{"formula": "additional tin atom in the amorphous Si₄O₅N₂ matrix", "case": "charge state +1, EF at midgap, averaged over the lowest-energy site of each cell", "xc": "PBEsol on r2SCAN geometries", "remark": "not checked against measurements; a learned potential made the glass; charge or spin leaves the guest in some cells", "solution energy (against bulk Sn) [eV]": 1.75, "solution energy (against a free Sn atom) [eV]": -1.82}
{"formula": "NbSi2", "sg": "P6222", "case": "Ru on Nb's site", "xc": "optB86b-vdW on r2SCAN geometries", "remark": "not checked against measurements", "solution energy (against bulk Ru and bulk Nb) [eV]": 0.82}